At the AM05 level, LiTaO3 (space group P4/mbm, no. 127) shows an energy relative to the Cmcm phase of -94.10 meV per atom.